compound & system & theory & remark & O 1s binding energy shift in the initial-state approximation, relative to the O mean in the pristine film [eV] & change in the atom's initial-state O 1s binding energy on introducing the defect [eV] \\
\hline
amorphous indium-gallium oxide (2:1 In:Ga) & O atom (of a hydroxyl; neighbours Ga at 1.96 Å (which has 5 O), Ga at 2.28 Å (5 O), In at 2.28 Å (6 O); H at 0.990 Å; 0.99 Å from the defect) at interstitial H (charge +1; as a hydroxyl; nearest metals Ga at 2.4 Å, In at 2.6 Å, Ga at 2.7 Å, In at 2.7 Å and Ga at 2.8 Å) & r2SCAN & not checked against measurements; a learned potential made the glass; without the cell's charged background, about 0.2 eV higher per unit of positive charge; with the core hole its sign may differ & 1.25 & 1.41 \\
amorphous indium-gallium oxide (1:2 In:Ga) & O atom (bonded to 1 In and 2 Ga; to 1 In and 3 Ga without the defect; 3.22 Å from the defect) at an O vacancy (charge 0; the missing O was bonded to 2 In and 1 Ga; nearest metals In at 1.6 Å, Ga at 1.8 Å, In at 2.7 Å, Ga at 3.0 Å and Ga at 3.3 Å) & r2SCAN & not checked against measurements; a learned potential made the glass; with the core hole its sign may differ & -0.21 & -0.20 \\